{"compound": "trigonal CaSr2F6", "space_group": "P-3m1, No. 164", "system": "(11-20) facet, 3.9 Å slab", "method": "DFT-LDA", "VBM depth below vacuum [eV]": 7.40}
{"compound": "rhombohedral ordered Ga0.5Al0.5Sb0.25As0.75", "space_group": "R3m, No. 160", "system": "(11-20) facet, 4.1 Å slab", "method": "GGA-PBE", "VBM depth below vacuum [eV]": 5.28}
{"compound": "BiSbSeS2", "system": "2D form", "method": "r²SCAN", "remark": "doubtful", "VBM depth below vacuum [eV]": 6.16}
{"compound": "monoclinic HfO2", "space_group": "P2_1/c, No. 14", "system": "(010) facet, 5.1 Å slab", "method": "DFT-LDA", "VBM depth below vacuum [eV]": 4.08}
{"compound": "monoclinic KSb2", "space_group": "C2/m, No. 12", "system": "(010) facet, 6.3 Å slab", "method": "HSE06@PBE", "VBM depth below vacuum [eV]": 2.51}
{"compound": "orthorhombic ordered Hf0.5Ti0.5O2", "space_group": "P2_12_12, No. 18", "system": "(010) facet, 5.1 Å slab", "method": "revPBE", "VBM depth below vacuum [eV]": 6.44}
{"compound": "monoclinic TaLaO4", "space_group": "C2/c, No. 15", "system": "(010) facet, 17.1 Å slab", "method": "r²SCAN", "VBM depth below vacuum [eV]": 7.14}
{"compound": "wurtzite ZnSe", "system": "(10-10) facet, 10.5 Å slab", "method": "revPBE+D3(BJ)", "VBM depth below vacuum [eV]": 5.60, "measured": "ZnSe (F-43m): ionisation energy 6.82 eV (vacuum-cleaved surface)"}
{"compound": "tetragonal InTe", "space_group": "I4/mcm, No. 140", "system": "(101) facet, 5.4 Å slab", "method": "GGA-PBE", "VBM depth below vacuum [eV]": 4.63}
{"compound": "tetragonal Bi2O2Te", "space_group": "I4/mmm, No. 139", "system": "(101) facet, 3.8 Å slab", "method": "PBE+D4", "VBM depth below vacuum [eV]": 4.76}
{"compound": "rhombohedral MgGeN2", "space_group": "R3m, No. 160", "system": "(11-20) facet, 9.6 Å slab", "method": "GGA-PBE", "VBM depth below vacuum [eV]": 4.84}
{"compound": "rhombohedral Bi2Te2Se", "space_group": "R-3m, No. 166", "system": "2D form, 1L", "method": "HSE06@PBE", "VBM depth below vacuum [eV]": 5.66}
{"compound": "P", "system": "substitutional Ge atom (GeP) in a sheet, 1 out of 32", "method": "r²SCAN", "VBM depth below vacuum [eV]": 6.03}
{"compound": "trigonal GaIn2P3", "space_group": "P3m1, No. 156", "system": "(11-20) facet, 8.1 Å slab", "method": "GGA-PBEsol", "VBM depth below vacuum [eV]": 5.28}
{"compound": "HfSe2", "system": "neutral Se-site vacancy (VSe) in a sheet, cell size N_atoms = 36", "method": "HSE", "VBM depth below vacuum [eV]": 4.73}
{"compound": "MgCd2ZnS4", "space_group": "P3m1", "system": "(11-20) surface, 10.0 Å film", "method": "GGA-PBEsol", "VBM depth below vacuum [eV]": 6.03}